1. Sb2AsP (space group Cm): r2SCAN+rVV10 mean Bader basin volume (Sb) 26.8 Å³, mean Bader basin volume (As) 26.2 Å³, mean Bader basin volume (P) 25.6 Å³